Ca2LaInO (space group P4/mmm, no. 123)
functional: r2SCAN
elastic stiffness constant C11: 102 GPa
elastic stiffness constant C12: 41.7 GPa
elastic stiffness constant C13: 33.0 GPa
elastic stiffness constant C33: 127 GPa
elastic stiffness constant C44: 47.0 GPa
elastic stiffness constant C66: 57.3 GPa

4H-Ge
functional: r2SCAN
elastic stiffness constant C11: 152 GPa
elastic stiffness constant C12: 37.8 GPa
elastic stiffness constant C13: 23.5 GPa
elastic stiffness constant C33: 169 GPa
elastic stiffness constant C44: 46.8 GPa